First-principles data

With rev-vdW-DF2, we obtain for CN(ads) on δ-Ni₂Si(100), Ni termination, axes chosen so that b < a < c (periodic surface cell of 1.05 square nanometres) a work function at a coverage of 3.8 per nm² of 6.33 eV, an average Bader charge per adsorbate at a coverage of 3.8 nm⁻² of -0.64 e, a work function at a coverage of 4.8 per nm² of 6.52 eV, an average Bader charge per adsorbate at a coverage of 4.8 nm⁻² of -0.62 e, a work function at a coverage of 5.7 per nm² of 6.59 eV and an average Bader charge per adsorbate at a coverage of 5.7 nm⁻² of -0.66 e.
With r²SCAN+rVV10, we obtain for RuAl(110) slab, initially bare, with H surface coverage of 8.0 atoms per square nanometre (in-plane supercell area: 1.00 nm2) (remark: r2SCAN+rVV10's magnetism here may be an artefact; this method missed its lab check on level shifts) a work function (WF) of 4.92 eV and a shift in work function (ΔΦ) caused by the surface modification of 0.09 eV.
With r²SCAN+rVV10, we obtain for initially clean Cu(111) after adsorption of 1.5 I atoms per nm² (in-plane supercell area: 0.66 nm2) (remark: this method missed its lab check on level shifts) a work function (WF) of 4.76 eV and a shift in work function (ΔΦ) caused by the surface modification of -0.18 eV.
Calculations on adsorbed CH₂CHCH₂ on the (211) surface of iridium (periodic surface cell of 1.09 square nanometres) with rev-vdW-DF2 yield a work function at a coverage of 0.9 per nm² of 4.86 eV, an average Bader charge per adsorbate at a coverage of 0.9 nm⁻² of -0.07 e, a work function at a coverage of 1.8 per nm² of 4.35 eV, an average Bader charge per adsorbate at a coverage of 1.8 nm⁻² of -0.11 e, a work function at a coverage of 2.7 per nm² of 4.35 eV and an average Bader charge per adsorbate at a coverage of 2.7 nm⁻² of -0.16 e.
Calculations on initially bare Al(110), after adsorbing 2.2 S per nm² (0.90 nm² cell) with r²SCAN+rVV10 (remark: this method missed its lab check on level shifts) yield a work function (WF) of 4.31 eV and a shift in work function (ΔΦ) caused by the surface modification of 0.13 eV.
With rev-vdW-DF2, we obtain for an adlayer of NO on Rh(111) (1.01 nm² cell) (remark: lies above a mixture of thinner and denser layers in rev-vdW-DF2) a work function at a coverage of 13.9 per nm² of 6.48 eV and an average Bader charge per adsorbate at a coverage of 13.9 nm⁻² of -0.37 e.
Calculations on single Ir atom on S-deficient freestanding monolayer 1H-NbS₂, one S atom removed from the top surface (relaxed adsorption geometry, approach from above, periodic sheet of 47 atoms) with rev-vdW-DF2 yield a φ on the metal-atom side of 6.08 eV.
With rev-vdW-DF2, we obtain for layer of H adatoms on the Al-terminated (110) surface of Al₃Ta (periodic surface cell of 1.4 square nanometres) a work function at a coverage of 10.8 per nm² of 4.38 eV, an average Bader charge per adsorbate at a coverage of 10.8 nm⁻² of -0.72 e, a work function at a coverage of 12.9 per nm² of 4.20 eV and an average Bader charge per adsorbate at a coverage of 12.9 nm⁻² of -0.72 e.